r²SCAN+rVV10 with HSE06 band edges predicts that Br on Te's site in Ba2Ge2Te5 in Pna21 (site 4a at 0.08 0.7 0.55) has an E_ZPL (hole capture, initial charge 0) of 1.09 eV, a relaxation energy for hole capture in charge state 0 of 0.33 eV, an average phonon energy for hole capture in charge state 0 of 12 meV, a Huang–Rhys factor (lower bound) for hole capture in the 0 charge state of 26.9, a classical energy barrier for hole capture by multiphonon emission at charge 0 of 0.43 eV and a vertical emission energy for radiative hole capture by the 0 state of 0.75 eV. r²SCAN with HSE06 band edges gives nitrogen replacing oxygen in Bi2SiO5 in No. 36 (crystallographic site 4a located at 0, 0.48, 0.7) a 0–0 transition energy for electron capture starting from charge state 0 of 2.57 eV, a Franck-Condon shift dFC for capture of an electron by a center of charge 0 of 0.80 eV, an avg. phonon energy (e⁻ capture at q = 0) of 77 meV, a S (Huang–Rhys, lower bound) for e⁻ capture at q = 0 of 10.5, a classical barrier for nonradiative electron capture in the 0 charge state of 0.97 eV and a free-to-bound emission peak (radiative electron capture, initial q = 0) of 1.76 eV. DD-RSH-CAM predicts that cobalt replacing zirconium in zirconium oxide ZrO2 in No. 137 (remark: further charges may be stable) has a 0–0 transition energy for electron capture starting from charge state -1 of 4.15 eV, a Franck-Condon shift dFC for capture of an electron by a center of charge -1 of 1.37 eV, an avg. phonon energy (e⁻ capture at q = -1) of 68 meV, a S (Huang–Rhys, lower bound) for e⁻ capture at q = -1 of 20.2, a classical barrier for nonradiative electron capture in the -1 charge state of 1.41 eV and a free-to-bound emission peak (radiative electron capture, initial q = -1) of 2.78 eV. r²SCAN with HSE06 band edges predicts that an aluminum vacancy defect in aluminum titanium oxide Al4TiO8 in No. 12 (4i Wyckoff site with reduced coordinates (0.46, 0, 0.29)) has a 0–0 transition energy for electron capture starting from charge state -2 of 2.11 eV, a Franck-Condon shift dFC for capture of an electron by a center of charge -2 of 1.35 eV, an avg. phonon energy (e⁻ capture at q = -2) of 77 meV, a S (Huang–Rhys, lower bound) for e⁻ capture at q = -2 of 17.5 and a classical barrier for nonradiative electron capture in the -2 charge state of 0.11 eV.